Simulation summary

We ran PBEsol + Boltzmann transport on CsCl-type NiAl(110) under a thin melt-quenched Ru layer (layer of 34 atoms per nm², mean of 2 samples, 93 Å² surface cell) (remark: the same calculation in r2SCAN missed its lab check on pure metals; a learned potential made the layer; so thin a layer can crystallize, which makes the result depend on the cell; the samples are probably one ordered structure) and found that its 1 − p, with p the Fuchs specularity parameter (0 for specular reflection) is 0.512, its surface-scattering contribution to the resistivity–thickness product per surface, thick-film limit, averaged over current directions is 7.05 μΩ cm nm, its thickness-normalized surface resistivity contribution, Δρ·t per surface, thick film, [001] current direction is 4.52 μΩ cm nm and its thickness-normalized surface resistivity contribution, Δρ·t per surface, thick film, [11̄0] current direction is 9.61 μΩ cm nm.
We ran CCSD(T)//PBE0-D3(BJ) on the gas-phase reaction ZnEt2 + H2S → ZnEt(SH) + C2H6 (remark: not checked against measurements; the barrier from the reactants' complex may be much higher) and found that its apparent enthalpy barrier of the single step at 298 K, relative to infinitely separated reactants is 69.6 kJ/mol.